{"formula": "HfZrTiSe6", "sg": "P3m1, trigonal", "case": "Sc replacing Hf, on 1 of 4 sublattice sites", "xc": "PBE+D3(BJ)", "substitution energy E_sub [eV]": -0.07}
{"formula": "rock-salt SrTe", "sg": "Fm-3m", "case": "Sb substituting for Te, 1 in 16", "xc": "PBE", "remark": "doubtful", "substitution energy E_sub [eV]": 2.47}
{"formula": "MgZnO2", "sg": "Amm2", "case": "B substituting for Zn (site 3 of 3), 1 in 6", "xc": "PBEsol+D3(BJ)", "remark": "doubtful: it includes the strain energy of another functional's geometry", "substitution energy E_sub [eV]": 2.28}
{"formula": "hexagonal Ni3Sn", "case": "As replacing Sn, on 1 of 6 sublattice sites", "xc": "MACE-MPA-0 (machine-learned potential)", "substitution energy E_sub [eV]": 0.37}
{"formula": "CaPbS2", "sg": "R-3m, rhombohedral", "case": "Bi replacing Ca, on 1 of 7 sublattice sites", "xc": "PBEsol", "substitution energy E_sub [eV]": 4.50}
{"formula": "D03-ordered triiron aluminide", "case": "In replacing Al, on 1 of 8 sublattice sites", "xc": "r²SCAN", "remark": "doubtful: it includes the strain energy of another functional's geometry", "substitution energy E_sub [eV]": 1.47}
{"formula": "HfZrSe4", "sg": "P-3m1, trigonal", "case": "P replacing Se (site 4 of 4), on 1 of 24 sublattice sites", "xc": "MACE-MPA-0+D3(BJ) (machine-learned potential)", "substitution energy E_sub [eV]": 1.87}
{"formula": "ScAlIn2O6", "sg": "R3, rhombohedral", "case": "Y replacing Al, on 1 of 4 sublattice sites", "xc": "PBEsol", "substitution energy E_sub [eV]": -0.94}
{"formula": "γ-Ge3N4", "sg": "Fd-3m", "case": "Zr substituting for Ge (6-fold site), 1 in 12", "xc": "PBEsol", "substitution energy E_sub [eV]": -1.80}
{"formula": "molybdenum", "case": "substitutional vanadium impurity, on 1 of 32 sublattice sites", "xc": "PET-MAD-S 1.6 (machine-learned potential)", "substitution energy E_sub [eV]": -0.51}
{"formula": "TiPtSe2Te2", "sg": "P-3m1", "case": "Bi substituting for Pt, 1 in 4", "xc": "r²SCAN+D3(BJ)", "substitution energy E_sub [eV]": 2.17}
{"formula": "InGaAlBSb4", "sg": "Cm, monoclinic", "case": "Pb replacing Ga, on 1 of 4 sublattice sites", "xc": "PBE", "substitution energy E_sub [eV]": 0.89}